hexagonal lithium zinc antimonide, S incorporated on the Sb sublattice, 25% S doping / DFT-PBEsol / cell length a 4.399 Å / cell length c 6.741 Å / average of the 10 shortest interatomic distances from the doping site 2.799 Å / ΔV$_{atom}$/V$_{atom}$ -5.036 %
Ti2Cd in I4/mmm / DFT-PBE / cell length a 2.865 Å / cell length c 13.49 Å / density ρ 6.244 g/cc / mean nearest-neighbour distance 2.831 Å / closest atom–atom distance 2.814 Å; vs measured: a = 2.865, c = 13.42 Å (MoSi2 type)
W$_2$Mo$_3$ in C2/m / DFT-PBEsol / cell length a 12.95 Å / b-axis lattice constant 4.437 Å / cell length c 2.714 Å / density ρ 14.10 g/cc / mean nearest-neighbour distance 2.714 Å / β (conventional cell) 98.00 degrees
A15 Nb$_3$Au, Pt incorporated on the Au sublattice, 1 out of 8 / DFT-PBEsol / cell length a 5.165 Å / average of the 12 shortest interatomic distances from the doping site 2.868 Å / ΔV$_{atom}$/V$_{atom}$ -0.289 %